Simulation summary

When As1 Sb1 Si1 Zn1 (space group C2) (3/3 SL) is calculated with r2SCAN, the formation energy from the elements is -0.1 eV per atom. When B19 WIr is calculated with LAK, the formation energy from the elements is -0.3 eV per atom. When A15 V3Ga (space group Pm-3n) is calculated with PBEsol, the formation energy from the elements is -0.2 eV per atom. When Ni2 Sb1 Sn1 (space group Amm2) is calculated with PET-OMat-S (machine-learned potential), the formation energy from the elements is -0.1 eV per atom.